Computed values

crystal	space group	case	functional	remark	result
reduced-density amorphous InGaZnO<sub>4</sub> (ρ = 4.75 g cm⁻³)	-	O atom (bonded to 1 In and 2 Ga; 3.71 Å from the defect) at interstitial H (charge -1; as H on metal; nearest metals In at 1.7 Å, In at 3.0 Å, Ga at 3.2 Å, In at 3.3 Å and Zn at 3.6 Å)	LAK on r2SCAN geometries	such values missed their lab check; a learned potential made the glass; usually not the lowest form at this charge	quadrupole coupling C_Q of ¹⁷O 3.76 MHz
cleavage of fluorine from surface-bound SiFCH3, with SiCH3 and F both staying adsorbed, on tetragonal WSi2(112) terminated by silicon	-	-	RPBE//rev-vdW-DF2	not checked against measurements	reaction energy (each species adsorbed separately) -0.37 eV
HfZrO<sub>4</sub>	Pc, #7	Pt substituting for Hf, spin-polarized, total moment 1 μB at charge state -5 and 0 μB at charge state -6	DD-r2SCAN	it has rearranged away from the named sites; one charge is never the lowest (negative U); an unsure charge correction	mass-weighted displacement ΔQ between the charge states (-5/-6) 3.51 amu^½ Å; largest displacement of an atom between the charge states (-5/-6) 0.18 Å
the aqueous cleavage of the Sn-O bond of Sn(OH)3-OSi(OH)3 (a cluster model of a silicate of Sn) by H2O2 (keeping its O-O bond)	-	3 further explicit waters, etchant at 1 mol/L, a path on which the metal first binds the new group	ωB97M-V/SMD//B3LYP-D4	this method missed its lab check; includes the metal's uptake of water; the metal may hold too few waters; forms with a further bridge, which can be much lower, were left out	Gibbs energy of the product complex relative to the separated reactants (25 °C) -4.2 kJ/mol
gaseous bis(1-dimethylamino-2-methyl-2-propoxo)germanium (Ge(dmamp)2)	-	C atom (bonded to 2 H, N and C; C-N 1.47 Å, C-C 1.56 Å), free gas-phase molecule	r2SCAN ΔSCF on r2SCAN+rVV10 geometries	-	core-level C 1s binding energy (from the vacuum level, calibrated to one measured line) 290.67 eV; core-level C 1s binding-energy shift (relative to C bonded to 4 H in gaseous CH4) -0.17 eV; initial-state part of the C 1s shift (relative to C bonded to 4 H in gaseous CH4) 1.11 eV; final-state (screening) part of the C 1s shift (relative to C bonded to 4 H in gaseous CH4) -1.28 eV
amorphous Al2O3 with 7.2 OH per nm²	-	reaction [C5H7O2]* + Mo(CO)6 → [C5H7O2]Mo(CO)5* + CO at a full inhibitor layer of acetylacetone (enol) (bound by Hacac + OH* → C5H7O2* + H2O; 3.6 per nm²), 1.11 nm² cell	ωB97M-V//r2SCAN+rVV10	not checked against measurements; one patch of a glass that a learned potential made; the slab has a lower form	transition-state energy (relative to the separated reactants) 0.71 eV; activation barrier (from the adsorbed state) 1.23 eV; reaction energy (from the separated reactants to the adsorbed products) 0.30 eV; reaction energy (from the separated reactants to the separated products) 0.31 eV
the second intermediate in the aqueous cleavage of the Si-O bond of Si(OH)2-O in the ring Si(OH)2O(Si(OH)2O)3 (a cluster model of SiO2) by HF with H3O⁺	-	3 further explicit waters, etchant at 1 mol/L, its parts already together, associative path; at this point: adduct	ωB97M-V/SMD//B3LYP-D4	-	Si-O Wiberg bond order (bond to the leaving group) 0.54; intrinsic atomic orbital charge on the central Si 1.94 e; intrinsic atomic orbital charge on the leaving O -1.03 e; Si-F Wiberg bond order (new bond) 0.49
gaseous GaH(OtBu)⁻	-	anion of: (tert-butoxo)hydridogallium	ωB97M-V//ωB97X-D3(BJ)	-	ground-state spin multiplicity 1
4H-SiC	P6<sub>3</sub>mc, #186	Si-site vacancy, 4H polytype, charge -1, spin 3/2, on the hexagonal site of Si, about C3v symmetry, nucleus: C with 4 Si at 1.88 to 1.90 Å, 2.96 Å from the atom with the most spin, mean of 3 alike	PBEsol on HSE06 geometries	-	isotropic ¹³C hyperfine coupling a 4.07 MHz; axial ¹³C hyperfine coupling b (A∥ = a + 2b) 1.15 MHz; net spin on the atom (in its Voronoi cell) 0.032 electrons
Ti adatom on Al-terminated L10 TiAl(111)	-	without reconstruction, thermodynamically most stable termination	RPBE	the same calculation in r2SCAN missed its lab check on pure metals' adatoms; may include the magnetism of the slab's underside; uses lower magnetic states in which it wasn't relaxed; this ideal face wouldn't be stable in equilibrium	migration barrier (along [1-10]) 0.91 eV; migration barrier (across [1-10]) 0.91 eV
beta-Si<sub>3</sub>N<sub>4</sub>	-	Rh in an interstitial position, spin-polarized, total moment 1 μB at charge state -2 and 0 μB at charge state -3	HSE06	one charge is never the lowest (negative U); the same atoms are lower as another defect	transition level above valence band (-2/-3) 4.36 eV; transition level below conduction band (-2/-3) 1.41 eV
gas-phase dissociative ionization e⁻ + EtCHO → C2H5⁺ + HCO + 2 e⁻	-	parent molecule: propanal	PBE0-D3(BJ)//ωB97X-D3(BJ)	-	thermochemical threshold energy at 0 K 11.64 eV
CH<sub>2</sub>C(C)CCCH* → CH<sub>2</sub>C(C)C* + CHC* on Ru(10-15)	-	-	r2SCAN+rVV10//rev-vdW-DF2	not checked against measurements	reaction energy (each species adsorbed separately) -0.75 eV
diamond cubic Si	-	substitutional Fe atom, charge +1, spin 3/2, about Cs symmetry, nucleus: Si with 4 Si at 2.36 to 2.38 Å, 3.8 Å from the atom with the most spin, mean of 2 alike	HSE06	not fully relaxed; may be spin-contaminated; not a gapped ground state in this method; sensitive to the k-mesh	net spin on the atom (in its Voronoi cell) -0.011 electrons; net s spin on the atom (in its PAW sphere) 0.001 electrons; net p spin on the atom (in its PAW sphere) -0.004 electrons; net d spin on the atom (in its PAW sphere) -0.001 electrons
hydrogen-covered silicon (001) 2×1 surface	-	reaction GeH4(g) + H* → GeH3* + H2(g) (exchange with a surface group; the molecule's Ge atom gives one of its own H atoms to the leaving group, and takes the surface's) at a surface Ge atom next to Ge, surface cell area 2.36 nm²	r2SCAN+rVV10	-	zero-point correction to the activation barrier (from the adsorbed state) -0.12 eV; zero-point correction to the transition-state energy (relative to the separated reactants) -0.09 eV; zero-point correction to the adsorption energy before reaction 0.03 eV; zero-point correction to the reaction energy (from the separated reactants to the separated products) -0.10 eV
wurtzite GaN with Ca on 8.33% of the cation sites and Zr on 8.33% of the cation sites	-	(0001) film at -2% biaxial strain, one quasi-random Ga40Ca4Zr4N48 cell	r2SCAN+rVV10	-	mean Born effective charge of Ga (perpendicular to c) 2.64 e; mean Born effective charge of Ga (along c) 2.79 e; mean Born effective charge of Ca (perpendicular to c) 2.22 e; mean Born effective charge of Ca (along c) 2.38 e; mean Born effective charge of Zr (perpendicular to c) 3.92 e; mean Born effective charge of Zr (along c) 4.29 e
P substituting for one Al atom in the top layer of Al/Co-terminated CoAl(110)	-	-	RPBE on rescaled rev-vdW-DF2 geometries	the same calculation in rev-vdW-DF2 missed its lab check on pure metals	substitution energy (P taken from gaseous PH3 minus 3/2 H2, Al returned to solid Al) -0.36 eV; segregation energy (from the like site 4.1 Å deep, negative if this site is favored) -1.05 eV
formation of [Si(C<sub>2</sub>H<sub>3</sub>NO<sub>2</sub>)(OH)<sub>3</sub>]⁻ and H<sub>2</sub>O from [SiO(OH)<sub>3</sub>]⁻ and C<sub>2</sub>H<sub>5</sub>NO<sub>2</sub> in aqueous media	-	ligand, in any protonation state: acetohydroxamate	r2SCAN-D4/SMD//B3LYP-D4 with 12 explicit outer waters	not checked against measurements, and ωB97M-V/SMD's mean absolute error on binding constants is 1.8 log units	log10 of the equilibrium constant at 25 °C -1.5
the reaction cyclo[CCCHCHCH]* → CHCHCHCC* on Mo/N-terminated β-Mo2N(001)	-	-	rev-vdW-DF2	-	C-C distance in the transition state (breaking bond) 2.07 Å; magnitude of the transition state's imaginary frequency (rigid slab) 422 cm-1; net Bader charge on the adsorbate in the transition state -1.40 e; zero-point correction to the forward barrier -0.08 eV
BCl<sub>3</sub> + CH<sub>3</sub>CH(CH<sub>3</sub>)OH → BCl<sub>2</sub>OCH(CH<sub>3</sub>)<sub>2</sub> + HCl (gas-phase protonolysis)	-	-	PBE0-D3(BJ)//ωB97X-D3(BJ)	-	reaction enthalpy at 298 K -66.1 kJ/mol
wurtzite GaN	P6<sub>3</sub>mc, #186	N-site vacancy adjacent to H in an interstitial position, charge +1, spin 1/2, about Cs symmetry, nucleus: Ga with 4 N at 1.94 to 1.95 Å, 3.12 Å from the atom with the most spin, mean of 2 alike	r2SCAN on HSE06 geometries	this charge is never the stable one; the isotropic part lacks core polarization; in a test radical the isotropic part was over 25% off the all-electron value	isotropic ⁶⁹Ga hyperfine coupling a 55.1 MHz; axial ⁶⁹Ga hyperfine coupling b (A∥ = a + 2b) 2.97 MHz
the aqueous cleavage of the Si-N bond of Si(OSiH3)3-NHSiH3 (a cluster model of silicon oxynitride) by F⁻	-	3 further explicit waters, etchant at 1 mol/L, associative path	ωB97M-V/SMD//B3LYP-D4	this method missed its lab check	Gibbs energy of the reactant complex relative to the separated reactants (25 °C) 28.1 kJ/mol; Gibbs energy of the first transition state relative to the separated reactants (Si-O forms and H transfer, 25 °C) 74.3 kJ/mol; Gibbs energy of the first intermediate relative to the separated reactants (adduct, 25 °C) 62.2 kJ/mol; Gibbs energy of the second transition state relative to the separated reactants (2 H transfers, 25 °C) 83.8 kJ/mol; Gibbs energy of the second intermediate relative to the separated reactants (adduct, 25 °C) 30.7 kJ/mol; Gibbs energy of the third transition state relative to the separated reactants (Si-F forms, 25 °C) 64.5 kJ/mol
Pca2_1 HfO<sub>2</sub>:(La,Ti) with 12.5% La and 6.25% Ti on the cation sublattice and 3.12% charge-compensating V_O on the O sublattice	-	0 GPa, Hf<sub>26</sub>La<sub>4</sub>Ti<sub>2</sub>O<sub>62</sub> quasirandom supercell, single configuration	HSE06	not checked against measurements; the polar phase is strongly distorted	calculated band gap (counting any defect levels) 4.72 eV
the gas-phase protolysis SiHCl3 + (CH3)2NNH2 → SiHCl2NHN(CH3)2 + HCl	-	-	r2SCAN-D4//ωB97X-D3(BJ)	-	reaction enthalpy at 298 K 16.8 kJ/mol
gas-phase EI fragmentation pathway ZrClBr<sub>2</sub> + e⁻ → ZrBr<sub>2</sub> + Cl⁺ + 2e⁻	-	-	CCSD(T)//ωB97X-D3(BJ)	not checked against measurements	thermochemical threshold energy at 0 K 18.15 eV
S substituting for Al at the coincidence interface of NiAl(110) with O-terminated α-quartz SiO2(0001)	-	substituting for Al 1.4 Å from the interface plane, one solute atom per 1.74 nm², matched at 15:8 surface cells, rotated by 30°, SiO2 strained by 2.9% and 0.8%	r2SCAN	not checked against measurements; an idealized interface, with no sites tried inside the SiO2; the partner has distorted; a lower, rearranged form isn't counted	segregation energy from a substitutional site in bulk NiAl (negative if bound) -2.27 eV
reaction Rh(cod)* → Rh* + cod* on Rh(211)	-	cod: 1,5-cyclooctadiene	rev-vdW-DF2	this method missed its lab check; DFT didn't follow the whole path	activation barrier from the adsorbed reactant 1.40 eV
LuZn<sub>2</sub>	Imma, #74	c > b > a	r2SCAN	-	lattice constant a 4.354 Å; lattice constant b 6.828 Å; lattice constant c 7.467 Å
AlH<sub>2</sub>Cl(ads) → AlHCl(ads) + H(ads) on Al-terminated Al<sub>3</sub>Ta(110)	-	-	optB88-vdW//rev-vdW-DF2	this method puts whole depositions too far uphill	reaction energy (each species adsorbed separately) 0.72 eV
monoclinic HfO2(010) between W(110) electrodes with 5.6 more O per nm²	-	O atom (bonded to 1 Hf at 2.01 Å and 2 W at 2.02 to 2.09 Å; 2.6 Å from the defect's centre; 1.6 Å into the monoclinic HfO2(010) from the electrode's outer plane) at interstitial N (1.7 Å into the monoclinic HfO2(010) from the electrode's outer plane) in a stack	r2SCAN	one small model of the interface; atoms move off their sites	Bader charge of O (ground state) -1.21 e; gain of electrons on the atom with a core hole (in the bands within about 1 eV of the Fermi level) -0.05
amorphous phase of In-Ga-Zn-O with 10:1:1 cation stoichiometry	-	O atom (neighbours Ga at 1.84 Å (which has 3 O), In at 2.09 Å (5 O), In at 2.27 Å (6 O); 2.98 Å from the defect) at an O vacancy (charge +1; the missing O was bonded to 2 Ga and 1 Zn; nearest metals Ga at 1.8 Å, Ga at 1.9 Å, Zn at 2.1 Å, Ga at 3.2 Å and In at 3.5 Å)	r2SCAN	not checked against measurements; a learned potential made the glass; it may ionize in a larger cell; this form is never the stable one in HSE06	isotropic ¹⁷O hyperfine coupling -44.2 MHz; principal ¹⁷O hyperfine value (smallest in size) -32.3 MHz; principal ¹⁷O hyperfine value (middle in size) -32.4 MHz; principal ¹⁷O hyperfine value (largest in size) -67.8 MHz
hydrogenated amorphous silicon carbonitride (a-SiCN:H, 39 at.% H, Si<sub>36</sub>N<sub>22</sub>C<sub>28</sub>H<sub>54</sub> cell)	-	reaction Si-CH3 + H2S → Si-SH + CH4 of one molecule with one Si-CH3 bond, one site picked for a low-lying TS, d(Si–C) = 1.88 Å, attacked Si bound to 1 N + 3 C, leaving C to 3 H + 1 Si, ∠Si–C–X = 106°, 112°, 116°	r2SCAN+rVV10	the glass is a bond-switching model	calculated gap of the cell at Γ (before the molecule comes) 3.89 eV; calculated gap of the cell at Γ (with the molecule beside it, before it reacts) 3.84 eV; calculated gap of the cell at Γ (at the transition state) 2.93 eV; calculated gap of the cell at Γ (in the product) 3.89 eV